formula	symmetry	case	functional	remark	result	observed
Mg2HgZnS4	R3m	-	LDA	doubtful: it includes the strain energy of another functional's geometry	energy of formation -1.0 eV/atom	-
SrAg2Se2	I4/mmm	-	PET-OMat-S (machine-learned potential)	-	volume 24 Å³/atom	-
MgZrAuAg	F-43m	-	HSE	-	density of states within about 0.2 eV of the Fermi level 0.341 states/eV per atom; mean Fermi velocity 6.093 10⁵ m/s	-
BaCaO2	P4/mmm	-	HSE06+BSE	-	refractive index at 589 nm with excitons 2.059	-
Al4CO4	Cmc21	+0.75% uniaxial strain along [001]	r²SCAN	without LO-TO splitting	top optical phonon 917 cm-1	-
dimolybdenum nitride (Mo2N)	P63/mmc	-	LDA	-	density of states within about 0.2 eV of the Fermi level 0.810 states/eV per atom	-
KRb3Ag2Sb2	Pm	-	r2SCAN+D4	-	hole mass (harmonic mean over directions) 2.116 m_e	-
ZrPt3B	Pm-3m	-	PBEsol+SOC	-	density of states within about 0.2 eV of the Fermi level 0.781 states/eV per atom	-
Na3Sr3AsSb2	P-62m	under an applied pressure of 4.5 GPa	r²SCAN	-	change in volume -10.30 %	-
Mg3Pd4In2	P-3m1	with the lattice vectors of Mg3Pd4Al2	BEEF-vdW	-	density of states within about 0.2 eV of the Fermi level 0.346 states/eV per atom	-
TaPt2S3Te3	Cm	-	r2SCAN+D3(BJ)+SOC	doubtful: it includes the strain energy of another functional's geometry	energy of formation -0.5 eV/atom	-
TaMoZnPt	Pmmm	-	GGA-PBEsol	without LO-TO splitting	top optical phonon 238 cm-1	-
Lu2BiPO6	R3m	-	rev-vdW-DF2	-	mean electron mass 0.97 m_e	-
CdSe	Fm-3m	+2.4% biaxial strain in the (110) plane	GGA-PBEsol	without LO-TO splitting	top optical phonon 102 cm-1	unstrained CdSe (wurtzite, P63mc): zone-centre TO phonon 172 cm⁻¹ (single crystal, E1)
Re7Os	P-6m2	-	LAK	doubtful: it includes the strain energy of another functional's geometry	energy of mixing from Re and Os in the P63/mmc structure -34.45 meV/atom	-
Cd3Sn2Se2Te3	R3m	on the lattice of Pb3Sn2Se2Te3	GGA-PBEsol	-	mean distance to the nearest neighbour 2.900 Å; mean distance from the Cd site to its 6 nearest neighbours 3.104 Å	-
YScCu2O2Te2	P4mm	-	r²SCAN	-	computed smallest direct gap 1.373 eV	-
ordered Sc0.5Al0.5N	P3m1	ε_biax = -1% in the (11-20) plane	HSE06+BSE	-	binding energy of the lowest direct exciton 0.333 eV; energy of the lowest bright exciton 4.171 eV; refractive index at 589 nm with excitons 2.524	-
Cu2CdPbS2Se2	Fmm2	-	LDA	-	density of states within about 0.2 eV of the Fermi level 0.259 states/eV per atom	-
HfSn2Se6	R-3	uniaxial strain ε = +3.6% along [11-20]	rev-vdW-DF2	-	density of states within about 0.2 eV of the Fermi level 0.331 states/eV per atom; energy relative to the unstrained cell 7.568 meV/atom; uniaxial stress, positive in tension 2.349 GPa	-
ordered Mg0.5Hg0.5Te	I-42d	under an applied pressure of 3 GPa	HSE	-	computed band gap 1.8 eV	-
BaSrAg4Ge2Si2	Amm2	+4.5% biaxial strain in the (001) plane	GGA-PBEsol	-	density of states within about 0.2 eV of the Fermi level 0.354 states/eV per atom; mean in-plane stress, positive in tension 4.176 GPa	-
HfMoPt4	Pmmm	-	r2SCAN-L	-	volume 16 Å³/atom	-
Ga2Al2AsBi3	P3m1	-	optPBE-vdW	-	volume 31 Å³/atom	-
TaRh2	P63/mmc	-	HISS+SOC	-	computed band gap 0.0 eV	-
Cs2ZnMgI2Br4	I4/mmm	-	GGA-PBEsol	-	computed smallest direct gap 0.944 eV	-
HfTiPt2W2	Imm2	with the lattice vectors of HfTiNi2W2	r2SCAN+rVV10	-	computed band gap 0.0 eV	-
CsPbO6I	P312	under an applied pressure of 20 GPa	revPBE0	-	computed band gap 3.4 eV	-
wurtz-stannite Ag2CdSiS4	-	under +3.6% shear between [010] and [100]	GGA-PBEsol	without LO-TO splitting	top optical phonon 512 cm-1	-
linzhiite (iron disilicide)	-	uniaxial strain ε = +1% along [001]	GGA-PBEsol	without LO-TO splitting	top optical phonon 535 cm-1	-
CaPtAu2	P4/mmm	-	GGA-PBEsol	-	energy of formation -0.6 eV/atom	-
VMoNi10	P-1	-	LDA (VWN)	doubtful: it includes the strain energy of another functional's geometry	energy of mixing from VNi5 and MoNi5 in the C2/m structure 0.711 meV/atom	-